* a-InGaZnO (In:Ga:Zn = 3:2:1), In atom (bonded to 6 O; 3.74 Å from the defect) at an O vacancy holding two H (charge 0; as two H on metals; the missing O was bonded to 2 In, 1 Ga and 1 Zn; nearest metals Zn at 1.9 Å, Ga at 2.1 Å, In at 2.5 Å, In at 3.1 Å and In at 3.6 Å): r2SCAN (remark: not checked against measurements; a learned potential made the glass; with the core hole its sign may differ) initial-state In 1s binding-energy shift (relative to its element's mean in the defect-free film) -0.53 eV, initial-state In 1s binding-energy shift (relative to the same atom without the defect) -0.20 eV